Computed values

At the r2SCAN+U level, MnFeRe2O8 (space group No. 1) shows a total magnetic moment per atom of 0.00 μB per atom.

At the r²SCAN level, PtGaAl (space group No. 166) shows an atomic volume of 17.2 Å³/atom.

According to HSE06, AgInW2O8 (space group No. 13) has a heat of formation of -1.79 eV per atom.

At the r2SCAN+rVV10 level, LiBaVO4 (space group I-4) shows a ρ of 4.04 g/cm^3, an energy relative to competing phases of 51 meV atom⁻¹ and an E_coh of 5.79 eV per atom.

At the r2SCAN+U level, Mn2V3O8 (space group No. 8) shows an atomic volume of 11.5 Å³/atom.

According to PBE, K3TlO3 (space group No. 12) has a ρ of 4.09 g/cm^3, an energy relative to competing phases of 15 meV atom⁻¹ and an E_coh of 3.09 eV per atom.

According to r²SCAN, LuScRuCu (space group No. 129) has a total magnetic moment per atom of 0.00 μB per atom.

According to r2SCAN+rVV10, PbLa2S4 (space group No. 122) has a heat of formation of -2.00 eV per atom.

At the PBE level, Na2AuBi (space group No. 63) shows an atomic volume of 27.6 Å³/atom.

At the HSE06+D3 level, BaLa2SBr4 (space group I4/mcm) shows a calculated bandgap of 0.35 eV.

According to r²SCAN, Ca3Mg3Sb4 (space group No. 186) has an atomic volume of 29.1 Å³/atom.

At the r2SCAN+U level, LiNiVF7 (space group C2) shows a largest atom-resolved magnetic moment of 1.75 μB, a μ_0M_s of 0.00 T and a magnetic energy difference ΔE = E_other − EFM (lowest-energy other order) of -5 meV per magnetic atom.